Calculated properties

revPBE predicts that CsCl-type LiPb(110) (9.9 Å thick layer) has a density of states within about 0.2 eV of the Fermi energy of 0.488 states/eV per atom.
EAM (force field) predicts that the (0001) surface of ω-Zr [P6/mmm] (5.2 Å film) has a surface energy of 1.68 J/m^2. When Zr (α (hcp), P63/mmc) is measured, the mean surface energy is 1.9 J/m².
PBEsol predicts that MoN [P63/mmc] has a density of states within about 0.4 eV of the Fermi energy of 0.409 states/eV per atom.
MACE-MPA-0+D3(BJ) (machine-learned potential) predicts that Nb1 O8 P2 Ta1 [No. 71] has a formation energy per atom of -2.06 eV atom⁻¹.
RPBE predicts that a (311)-oriented film of Al (thickness: approx. 11 Å) has a density of states within about 0.2 eV of the Fermi energy of 0.422 states/eV per atom.
rev-vdW-DF2 gives a freestanding sheet of Mo1 Se1 Te1 [No. 164] (1L nanosheet) a formation energy per atom of -0.34 eV atom⁻¹.
HSE06@PBE gives Ge1 Mg1 N2(11-20) [No. 156] (9.6 Å thick layer) an ionization potential (IP) of 5.72 eV.
PBEsol gives Bi on the Pb site in O6 Pb2 Sc1 Ta1 [No. 38] (sublattice concentration 1/6) a theoretical widest band gap in the vicinity of the Fermi level of 2.288 eV and a theoretical gap between the highest occupied and lowest unoccupied levels of 0.000 eV.
r2SCAN gives I2 S1 Sb2 Se1 [No. 31] (remark: doubtful) an electron band mass of 0.48 m_e.
PBEsol gives Al1 As3 Ga1 In2 Sb1 [No. 6] a K<sub>0</sub> of 57 GPa.
HSE06 gives a neutral Se-on-S antisite (site 3 of 3) in a sheet of ordered PtSe<sub>0.25</sub>S<sub>1.75</sub> (supercell size: 36 atoms) (remark: doubtful) an ionization potential (IP) of 6.92 eV.
HSE06@PBE predicts that Al1 In1 O3 [No. 194] has a theoretical widest band gap in the vicinity of the Fermi level of 4.013 eV and a theoretical gap between the highest occupied and lowest unoccupied levels of 4.013 eV.
PBE predicts that a neutral vacancy on the Ge sublattice (site 2 of 4) in ordered Sn<sub>0.6</sub>Ge<sub>0.4</sub> [No. 8] (supercell size: 30 atoms) has a theoretical gap between the highest occupied and lowest unoccupied levels of 0.000 eV.
LDA gives a S substitutional on Br (site 1 of 2) in Ru₂Cl₃Br₃ [Amm2] (16.7% S) (remark: doubtful: the average over energy may be far from the value at the Fermi level itself, and can even change the other way) a density of states within about 0.4 eV of the Fermi energy of 0.681 states/eV per atom.
HSE06@PBE predicts that ordered Ge<sub>0.5</sub>Si<sub>0.5</sub>O<sub>2</sub>(110) [No. 109] (4.3 Å thick layer) has a theoretical smallest direct gap of 4.891 eV.
LDA predicts that Nb1 S2 Se2 W1 [No. 187] has a density of states within about 0.4 eV of the Fermi energy of 0.421 states/eV per atom.
PBEsol gives the (11-20) surface of ZrWC2 [P-6m2] (9.3 Å film) a density of states within about 0.2 eV of the Fermi energy of 0.539 states/eV per atom.
MACE-MPA-0+D3(BJ) (machine-learned potential) gives Hf1 O6 Si1 Sn1 [No. 3] a volume per atom of 19.9 A^3/atom.
PBEsol predicts that orthorhombic PdGe(001) (6.2 Å thick layer) has a density of states within about 0.2 eV of the Fermi energy of 0.543 states/eV per atom.
PBEsol predicts that Hf2 N3 Nb1(001) [No. 71] (4.7 Å thick layer) has an E<sub>vac</sub> − E<sub>F</sub> of 3.83 eV.
PBEsol predicts that P substituting for C (site 2 of 2) in Zr4C3N [R-3m] (1 in 12) has a cell parameter a of 3.312 Å, a c lattice constant of 32.38 Å, a mean distance between the dopant and its 6 nearest neighbours of 2.450 Å and a relative variation of the volume per atom of 2.413 %.
PBEsol gives the (0001) surface of alpha-quartz SiO2 [P3121] (9.1 Å film) an ionization potential (IP) of 8.36 eV. In experiments on SiO2 (amorphous), the ionisation energy is 9.4 eV.
PBEsol predicts that MgHf2N3I [P4/mmm] (remark: doubtful) has a density of states within about 0.4 eV of the Fermi energy of 0.211 states/eV per atom.
PBEsol gives Al2 I1 La2(11-20) [No. 194] (4.4 Å thick layer) an E<sub>vac</sub> − E<sub>F</sub> of 3.31 eV.
MACE-MPA-0 (machine-learned potential) gives C2 Si1 Ta1(10-10) [No. 186] (8.4 Å thick layer) a surface energy of 1.46 J/m^2.
PBE predicts that Au1 Pt1(11-20) [No. 187] (12.5 Å thick layer) (remark: doubtful: it includes the strain energy of another functional's geometry) has a surface energy of 1.23 J/m^2.
SevenNet-0 (machine-learned potential) gives a neutral Ta vacancy in Ta2F [Fmmm] (36-atom cell, Ta-rich) (remark: doubtful: it relaxed to a cell whose proportions differ from the given one's by over 8%) a defect formation energy of 0.90 eV.
PBEsol gives Zr on the Nb site in C2 Nb1 Si1 [No. 156] (sublattice concentration 1/9) a substitution energy E<sub>sub</sub> of -0.46 eV.
HSE06@PBE gives the (001) surface of MgTa2O6 [P42/mnm] (18.4 Å film) an electron affinity χ of 4.11 eV.
r2SCAN gives a neutral vacancy on the C sublattice in C1 N1 Nb1 Zr1 [No. 123] (supercell size: 32 atoms) an average nearest-neighbor outward relaxation at the defect site of 0.114 Å and a max. displacement of host atoms of 0.139 Å.
PBE predicts that Se on the Te site in ordered Mg<sub>0.5</sub>Cd<sub>0.5</sub>Te [No. 115] (sublattice concentration 1/16) has a cell parameter a of 4.627 Å, a c lattice constant of 6.509 Å, a mean distance between the dopant and its 4 nearest neighbours of 2.678 Å and a relative variation of the volume per atom of -1.373 %.
PBE predicts that ordered Zr<sub>0.5</sub>Ti<sub>0.5</sub>Si(010) [No. 26] (10.4 Å thick layer) has a density of states within about 0.2 eV of the Fermi energy of 0.744 states/eV per atom.